## m-ZrO<sub>2</sub>, (Si<sub>Zr</sub> + Y<sub>Zr</sub>) complex, charge 0, spin 1/2, about C1 symmetry, nucleus: Zr with 7 O at 2.03 to 2.28 Å, 4.24 Å from the atom with the most spin
HSE06 results
remark: a lower, rearranged state exists
e²qQ/h (⁹¹Zr): 25.2 MHz
asymmetry parameter of the electric-field-gradient (EFG) tensor: 0.44
N↑ − N↓ in the atom's Voronoi cell: 0.009 electrons
atomic s spin population ρ<sub>s</sub> (PAW sphere): 0.004 electrons
PAW-sphere p spin population of the atom: 0.003 electrons
atomic d spin population ρ<sub>d</sub> (PAW sphere): 0.003 electrons

## HfZrO<sub>4</sub> [Pc], (F<sub>O</sub> + Mg<sub>Hf</sub>) complex, polar orthorhombic phase, Hf and Zr in alternate (001) planes, charge 0, spin 1/2, on the O site with 1 Hf and 2 Zr at a mean 2.11 Å, about C1 symmetry, nucleus: Zr with 7 O at 2.01 to 2.27 Å, 2.27 Å from the atom with the most spin
r2SCAN on HSE06 geometries results
remark: this charge is never the stable one
e²qQ/h (⁹¹Zr): -32.5 MHz
N↑ − N↓ in the atom's Voronoi cell: -0.011 electrons